Computed values

1. bare Rh(111), surface Rh atom (bonded to H and 9 Rh, and to Si of the adsorbate; 0.1 Å above the adsorbate-free surface's top heavy atom; one of 3 alike) beside reacted SiH3Cl (split into ClSi (on Rh) and 3 × H (on Rh)), coverage 1.01 per nm²: r²SCAN ΔSCF on r²SCAN+rVV10 geometries (remark: its lab check passed, but had no case like this; other products may be lower) Rh 3d5/2 binding energy (referenced to the Fermi level, calibrated to one measured line) 307.06 eV, ΔE$_B$(Rh 3d5/2) relative to the substrate line -0.16 eV, initial-state contribution to the Rh 3d5/2 core-level shift relative to the substrate peak -0.43 eV, final-state contribution to the Rh 3d5/2 core-level shift relative to the substrate peak 0.27 eV
2. aqueous conversion of [MoO2(C2H3O2)(C2H4O2)(OH)(H2O)] (distorted octahedral, singlet, ligand bound by 2 carboxyl O, protonated at carboxyl O) to [MoO2(C2H3O2)2] (octahedral, singlet, ligand bound by 4 carboxyl O), balanced by liquid water; ligand, in any protonation state: acetate: PBE0-D3(BJ)/SMD//B3LYP-D4 with no outer waters (remark: not checked against measurements) standard free energy change ΔG° at 25 °C 5.0 kJ/mol
3. amorphous In-Ga-Zn oxide (In:Ga:Zn = 5:1:3), O atom (bonded to 1 In, 1 Ga and 2 Zn; to 1 Ga and 2 Zn without the defect; 2.50 Å from the defect) at interstitial H (charge -1; as H on metal; nearest metals Zn at 1.7 Å, Zn at 1.8 Å, Zn at 1.9 Å, In at 3.3 Å and In at 3.3 Å): HSE06 on r²SCAN geometries (remark: such values missed their lab check; a learned potential made the glass; usually not the lowest form at this charge) ¹⁷O quadrupolar coupling constant C_Q 3.18 MHz
4. hydrolysis of the Si–C bond in Si(OH)F$_2$-CH$_2$SiH$_3$ (a cluster model of SiC or SiCO) by water in aqueous solution, 3 further explicit waters, in pure water, associative path: ωB97M-V/SMD//B3LYP-D4 (remark: this method missed its lab check; in ωB97M-V/SMD it lies below a neighboring minimum, so is no barrier from that side) G(TS1) − G(separated reactants) for Si–O formation at 25 °C 32.0 kJ/mol
5. Ga$_2$O$_3$ in the amorphous phase, O atom (bonded to 3 Ga; 3.08 Å from the defect) at an O vacancy holding one H (charge +1; as H on metal; the missing O was bonded to 3 Ga; nearest metals Ga at 1.7 Å, Ga at 2.5 Å, Ga at 2.6 Å, Ga at 3.6 Å and Ga at 3.6 Å): r2SCAN (remark: such values missed their lab check; a learned potential made the glass; includes a lasting rearrangement of the glass) ¹⁷O quadrupolar coupling constant C_Q 3.44 MHz, EFG asymmetry parameter η 0.23
6. the reaction AlF3* → AlF2* + F* on Al-terminated Al3Ta(110): RPBE//rev-vdW-DF2 (remark: this method puts whole depositions too far uphill) Δ$_r$E for separately adsorbed species 0.76 eV
7. the reaction Mo(N(CH3)2)3(NH2)* → Mo(HN(CH3)2)(N(CH3)2)2(NH)* on Mo/N-terminated β-Mo2N(001): optB88-vdW//rev-vdW-DF2 (remark: this method puts whole depositions too far uphill) Δ$_r$E for separately adsorbed species 0.04 eV
8. the reaction MoOI3* → MoOI2* + I* on Mo(110) precovered with 8.0 O per nm², 1.12 nm² cell: harmonic transition-state theory on optB88-vdW//rev-vdW-DF2 (remark: the same calculation in rev-vdW-DF2 missed its lab check on clean surfaces' barriers; the layer rearranges into a higher form than its reference, and a lower one may exist; the barrier may be too high, as the path starts above the reactants' lowest state; the saddle has no imaginary mode on a rigid slab) base-10 logarithm of the forward reaction rate constant in s⁻¹ at 200 °C 6.0, base-10 logarithm of the forward reaction rate constant in s⁻¹ at 300 °C 7.2, base-10 logarithm of the forward reaction rate constant in s⁻¹ at 400 °C 8.0, common logarithm of the rate constant of the back reaction in s⁻¹ per site, at 300 °C and unit coverages 5.7
9. InGaZnO$_4$ in the amorphous phase, O atom (bonded to 1 In and 2 Ga; 3.60 Å from the defect) at an O vacancy holding one H (charge +1; as H on metal; the missing O was bonded to 3 In and 1 Ga; nearest metals Ga at 1.9 Å, In at 2.2 Å, In at 2.4 Å, In at 2.6 Å and Ga at 3.6 Å): HSE06 on r²SCAN geometries (remark: such values missed their lab check; a learned potential made the glass) ¹⁷O quadrupolar coupling constant C_Q 5.67 MHz
10. conversion of NH$_3$* + I* into NH$_2$* + HI* on the Si-terminated IrSi(011) slab (bulk cell with b < a < c): rev-vdW-DF2 N-H bond length in the transition state (breaking bond) 2.50 angstrom, forming H-I bond distance at the TS 1.65 angstrom, ν$_{imag}$ of the transition state (magnitude, slab frozen) 318 cm-1, Bader charge on the adsorbate in the transition state (net) -0.60 e, ΔZPE‡ (forward) -0.21 eV
11. gas-phase ion-pair formation e⁻ + SnCl2(NHMe2) → SnCl(NHMe2)⁺ + Cl⁻ + e⁻: r²SCAN-D4//ωB97X-D3(BJ) (remark: not checked against measurements) thermochemical threshold at 0 K 6.67 eV
12. O vacancy with added N near the amorphous SiO$_2$/amorphous InGaZnO$_4$ interface (model 2), 0.5 Å into the amorphous InGaZnO4 from interface 1: HISS (remark: one site in one model; a metastable level in HSE06; includes a wider rearrangement of the stack; the same calculation in HSE06 missed its lab check) trap energy E$_T$ − E$_V$ for the +3/+2 transition, with respect to the a-InGaZnO$_4$ valence band 1.30 eV, trap energy E$_T$ − E$_V$ for the +2/+1 transition, with respect to the a-InGaZnO$_4$ valence band 1.77 eV
13. Si(110) with H termination away from the reaction site, reaction GeCl2(g) → GeCl2* (addition to dangling bonds; the Ge atom bridges the two sites) at two bonded surface atoms (bare Si and bare Si), 1.25 nm² cell: RPBE//r²SCAN+rVV10 (remark: not checked against measurements; one of the step's bonds has already formed) reactant adsorption energy (negative if bound) -0.36 eV
14. clean (0001) surface of ruthenium, methoxo(methyl)bis(methylcyclopentadienyl)hafnium adsorbed on a full inhibitor layer of (dimethylamino)trimethylsilane (bound by SiMe3(NMe2) → SiC5H14N* + ½ H2; 1.9 per nm²), less one molecule per cell,, 1.57 nm² cell: optB88-vdW//r²SCAN+rVV10 (remark: not checked against measurements) adsorption energy of the intact molecule, negative when bound -1.32 eV
15. barium difluoride (BaF$_2$) (Fm$\bar{3}$m, no. 225), mode I cleavage on (110), fluorite-type structure, cut between atomic planes 2.19 Å apart, with Ba and F outermost on both sides: HSE06 on r²SCAN geometries (remark: not checked against measurements) relaxed cleavage energy (sum over both faces, 1×1 cell) 0.882 J m-2
16. bond scission in a free HfCl(NH$_2$) molecule to form HfCl and NH$_2$: B2GP-PLYP-D3(BJ)//ωB97X-D3(BJ) (remark: not checked against measurements; the spin-orbit correction may lower a closed shell slightly too much; spin-contaminated) bond dissociation energy D_0 4.60 eV
17. HfCl$_4$ adsorbed at the bare (110) facet of IrO$_2$, coverage 0.83 per nm², intact: r²SCAN+rVV10 (remark: this method missed its lab check; partly dissociated, with a bond stretched by over 18%; the thin slab distorts; at best metastable, as a reacted form is lower in r2SCAN+rVV10) E$_{ads}$ (negative for stable adsorption) -4.52 eV
18. gas-phase dissociative ionization e⁻ + SiMe(vinyl) → SiMe + C2H3⁺ + 2 e⁻: B2GP-PLYP-D3(BJ)//ωB97X-D3(BJ) (remark: not checked against measurements) thermochemical threshold at 0 K 12.20 eV
19. tetragonal (P42/nmc) HfO2 with Sr on 3.12% of the cation sites and compensating vacancies on 1.56% of the O sites, clamped to the polar phase's (111) plane at +2% biaxial strain, in its own lowest orientation, one quasi-random Hf31SrO63 cell: r²SCAN+rVV10 (remark: the tetragonal cell is distorted, and is tetragonal only on average) ECN(Sr) 7.2, average bond length of Sr 2.501 angstrom, ECN(Hf) 6.6, average bond length of Hf 2.133 angstrom, ECN(O) 3.3, average bond length of O 2.137 angstrom
20. In-Zn-O in the amorphous phase (In:Zn at. ratio 1:5), Zn atom (bonded to 4 O; 3.59 Å from the defect) at an O vacancy holding one H (charge -1; as H on metal; the missing O was bonded to 4 Zn; nearest metals Zn at 1.8 Å, Zn at 1.9 Å, Zn at 2.2 Å, Zn at 2.8 Å and Zn at 3.4 Å): r2SCAN (remark: such values missed their lab check; a learned potential made the glass; it may ionize in a larger cell; metals trap two of the electrons, and in HSE06 such forms are almost never as stable as charge +1) ⁶⁷Zn quadrupole coupling C_Q (eQV_zz/h) -15.6 MHz, EFG asymmetry parameter η 0.82
21. free-standing Hf$_{0.5}$Zr$_{0.5}$O$_2$ slab (parent phase: tetragonal P42/nmc, orientation: (112), cation layers: 8), indexed on a 3.6 × 3.6 × 5.2 Å cell, Hf and Zr in alternate planes, with 1 × (O replaced by 2 F) on each face per 37 Å² cell: r²SCAN on r²SCAN+rVV10 geometries (remark: not checked against measurements) bulk energy difference ΔE, parent phase minus monoclinic (P21/c) phase 114.1 meV per cation
22. Al-substituting Mo at the [001] symmetric tilt Σ5 (310) grain boundary in CsCl-type NiAl, substituting for Al 1.3 Å from the boundary plane, one solute atom per 0.78 nm²: r2SCAN (remark: not checked against measurements) bulk-to-segregation-site energy difference for the solute, substitutional in bulk NiAl as reference (negative = exothermic segregation) -0.05 eV
23. InAs (F-43m) with Bi replacing 3.12% of the As atoms (5.6×10²⁰ cm⁻³), periodic array of neutral dopants, at the undoped r2SCAN+rVV10 lattice, no spin-orbit coupling: r2SCAN (remark: not checked against measurements) doping-induced valence band edge shift (aligned at the host cores) 0.064 eV, spectral weight retained by the valence band edge 95 %, Bi share of the VB edge 6.5 %, CBM shift upon doping, with host-core alignment 0.021 eV, Bloch character retained by the conduction band edge 99 %, Bi contribution to the conduction band minimum 1.0 %
24. In-Ga-O in the amorphous phase (In:Ga at. ratio 1:1), O atom (bonded to 1 In and 2 Ga at 1.83 to 2.11 Å), defect-free, quenched sample 4: HSE06 on r²SCAN geometries (remark: such values missed their lab check; a learned potential made the glass) ¹⁷O quadrupolar coupling constant C_Q 3.15 MHz
25. gaseous SiH2(NHMe2), name: (dimethylamine)dihydridosilicon: ωB97M-V//ωB97X-D3(BJ) silicon 3p content of the orbital vacated by vertical electron removal 64 %, silicon 3s content of the orbital vacated by vertical electron removal 23 %, hydrogen 1s content of the orbital vacated by vertical electron removal 10 %, rms radius of the orbital vacated by ionization without geometry relaxation 1.6 angstrom
26. CH$_2$NH(ads) → CH$_2$N(ads) + H(ads) on Si-terminated tetragonal MoSi$_2$(112): harmonic transition-state theory on RPBE//rev-vdW-DF2 base-10 logarithm of the forward reaction rate constant in s⁻¹ at 200 °C -0.3, base-10 logarithm of the forward reaction rate constant in s⁻¹ at 300 °C 2.0, base-10 logarithm of the forward reaction rate constant in s⁻¹ at 400 °C 3.6, common logarithm of the rate constant of the back reaction in s⁻¹ per site, at 300 °C and unit coverages 0.6, log10 γ at 300 °C, γ = reaction probability per gas-surface collision -6.4
27. Cl substituting for W at the coincidence interface of tetragonal WSi2(110) with N-terminated TiN(111), one solute atom per 0.71 nm², matched at 4:9 surface cells, rotated by 0.2°, TiN strained by 1.2% and 0.4%: PBEsol (remark: not checked against measurements; an idealized interface, with no sites tried inside the TiN; the solute relaxes over 1 Å off that site) solute binding energy at the most stable site relative to a substitutional site in bulk WSi$_2$, negative if bound -4.23 eV
28. Ga-Zn-O in the amorphous phase (Ga:Zn at. ratio 5:1), O atom (bonded to 2 Ga and 1 Zn; 2.65 Å from the defect) at an O vacancy holding two H (charge 0; as two H on metals; the missing O was bonded to 3 Ga; nearest metals Ga at 1.6 Å, Ga at 2.0 Å, Ga at 2.1 Å, Ga at 3.5 Å and Ga at 3.5 Å): r2SCAN (remark: not checked against measurements; a learned potential made the glass; with the core hole its sign may differ) O 1s binding energy shift without final-state effects, relative to the O average in the defect-free film 0.35 eV, initial-state O 1s core-level binding energy shift relative to the same atom in the defect-free structure 0.00 eV
29. Co(EtCp) adsorbed on Al/Co-terminated CoAl(110): rev-vdW-DF2 (remark: this method missed its lab check) ΔE$_f$ (vs. Co(s), CH$_4$(g), H$_2$(g)) 5.85 eV
30. isolated neutral P–Ta atom pair, lowest electronic state found, relative to the separate atoms: scalar-relativistic MP2 (remark: not checked against measurements; lacks spin-orbit coupling, which matters here) interatomic potential energy U(r) at r = 0.9 Å 190.8 eV, interatomic potential energy U(r) at r = 1 Å 120.1 eV, interatomic potential energy U(r) at r = 1.3 Å 30.01 eV, interatomic potential energy U(r) at r = 1.4 Å 18.43 eV, interatomic potential energy U(r) at r = 1.5 Å 9.894 eV, interatomic potential energy U(r) at r = 1.6 Å 3.961 eV
31. amorphous oxide with a metal composition of In:Ga:Zn = 2:2:1, O atom (neighbours Ga at 1.83 Å (which has 4 O), In at 2.24 Å (6 O), In at 2.24 Å (6 O)), defect-free, quenched sample 2, 1 eV broadening, energy scale calibrated to ZnO's measured peak: LAK with a full core hole on r²SCAN geometries (remark: such values missed their lab check; a learned potential made the glass) X-ray absorption onset E$_{onset}$ at the O K edge (0.25 Mb criterion) 531.96 eV, O K-edge XAS intensity-weighted average energy (IWAE, 528–548 eV) 538.07 eV, O K-edge NEXAFS peak position (1st of 3) 533.7 eV, O K-edge XAS peak position (peak 2 of 3) 539.2 eV, O K-edge absorption peak energy (3rd of 3 peaks) 544.7 eV
32. Ir adatom on a free-standing 1T-ZrS$_2$ monolayer with a nearest-neighbour S divacancy across the layer, one vacancy in the top and one in the bottom face: HSE06+rVV10 on r²SCAN+rVV10 geometries (remark: not checked against measurements; the empty opening is metastable; leaving the opening costs more) penetration barrier through the sheet from the landing site 1.71 eV